{"compound": "Fe4Mn3", "space_group": "I4/mmm", "method": "r2SCAN meta-GGA", "imaginary part of the dielectric constant due to interband transitions at 3 eV": 15, "imaginary part of the dielectric constant due to interband transitions at 5 eV": 7.5}
{"compound": "Be2PdZr2", "space_group": "P4/mbm", "method": "r2SCAN meta-GGA", "mean atomic volume [Å^3/atom]": 15.3}
{"compound": "PdCo3", "space_group": "P6_3/mmc", "method": "r2SCAN meta-GGA", "average interband ε₂ between 800 and 2500 nm": 38}
{"compound": "A-site-ordered perovskite Mn4Cu3CaO12", "method": "r2SCAN+U", "Vzz at the Ca nucleus [×10²¹ V/m²]": 0.00, "Vzz at the Cu nucleus [×10²¹ V/m²]": -9.87, "EFG asymmetry (Cu)": 0.14, "size of the Cu NMR quadrupolar coupling CQ [MHz]": 52.5, "highest nuclear quadrupole resonance frequency of copper [MHz]": 26.3, "Vzz at the Mn nucleus [×10²¹ V/m²]": -1.20}
{"compound": "SnInCo", "space_group": "Fddd", "method": "r2SCAN meta-GGA", "net magnetization [μB per atom]": 0.00}
{"compound": "IrNi2", "space_group": "Immm", "method": "r2SCAN meta-GGA", "lightness (L*)": 86, "CIE a*": 2, "color parameter b*": 0.00, "CIELAB chroma": 2}
{"compound": "C9H10ClFO2S", "space_group": "P-1", "method": "r2SCAN+rVV10", "splitting of the top two valence bands [eV]": 0.05}
{"compound": "MnSb2S4", "space_group": "C2/m", "method": "r2SCAN+rVV10", "centre of gravity of the occupied S 3p states with respect to the top of the valence band [eV]": -3.31}